Simulation summary

Crystal	System	Functional	Remark	Result
mono-H diamond(100)-(2×1), one H per dimer atom	etch step H(g) → H (on its neighbour C), with the surface's C-C parted (the first reaction of H• near the C-C back bond of (*C)2(*CH)CH), 1.01 nm^2 surface supercell	rev-vdW-DF2//r²SCAN+rVV10	not checked against measurements	reactant adsorption energy before reaction (negative means binding) -0.10 eV; energy of reaction, separated reactants to product 0.58 eV
amorphous In-Ga-Zn oxide (In:Ga:Zn = 2:3:1)	Ga atom (bonded to 4 O; 3.36 Å from the defect) at an O vacancy with one H 2.5 Å away (charge -1; as H on metal; the missing O was bonded to 2 Ga and 1 Zn; the metals nearest to the vacant site are Ga at 1.4 Å, Zn at 1.6 Å, Ga at 2.9 Å, Ga at 3.4 Å and Zn at 3.4 Å)	LAK on r²SCAN geometries	such values missed their lab check; a learned potential made the glass; metals trap two of the electrons, and in HSE06 such forms are almost never as stable as charge +1	quadrupole interaction constant C_Q of the ⁷¹Ga nucleus -17.6 MHz